DFT results

- Al(N(CH3)2)2(dmap) adsorbed on Al-terminated NiAl(100), dmap: 1-dimethylamino-2-propoxide: detailed balance with unit sticking on rev-vdW-DF2 (remark: this method missed its lab check on binding energies) log10(k_des/s⁻¹) at 200 °C -13.9, log10(k_des/s⁻¹) at 300 °C -7.9, log10(k_des/s⁻¹) at 400 °C -3.7